DFT results

LAK on r²SCAN geometries gives a metal with a share of the trapped electrons at an O vacancy (charge 0) in In-Ga-O in the amorphous phase (In:Ga at. ratio 1:5) (remark: such values missed their lab check; a learned potential made the glass; some sites include a lasting rearrangement of the glass) a site-averaged magnitude of the ⁷¹Ga NMR quadrupolar coupling C_Q (50 such Ga sites) of 23.1 MHz, a min abs(C_Q) of ⁷¹Ga for 50 sites with Ga as that atom of 9.6 MHz, a maximum absolute ⁷¹Ga quadrupolar coupling constant C_Q among 50 sites where that atom is Ga of 36.1 MHz, a standard deviation (1σ) of the magnitude of the ⁷¹Ga quadrupolar coupling constant C_Q over 50 sites where that atom is Ga of 6.0 MHz, an average absolute ⁷¹Ga C_Q of the 40 Ga sites with 3 O bonds of 23.6 MHz and an average absolute ⁷¹Ga C_Q of the 10 Ga sites with 4 O bonds of 21.3 MHz.

LAK on r²SCAN geometries predicts that the metal atom (of those within 4 Å) whose 1s level changes most at interstitial H (charge +1) in low-density non-crystalline InGaZnO₄ (mass density 5.24 g/cm³) (remark: such values missed their lab check; a learned potential made the glass; some sites aren't minima in HSE06; some sites include a lasting rearrangement of the glass) has a site-averaged magnitude of the ⁷¹Ga NMR quadrupolar coupling C_Q (13 such Ga sites) of 15.9 MHz, a min abs(C_Q) of ⁷¹Ga for 13 sites with Ga as that atom of 7.0 MHz, a maximum absolute ⁷¹Ga quadrupolar coupling constant C_Q among 13 sites where that atom is Ga of 28.6 MHz and a standard deviation (1σ) of the magnitude of the ⁷¹Ga quadrupolar coupling constant C_Q over 13 sites where that atom is Ga of 6.0 MHz.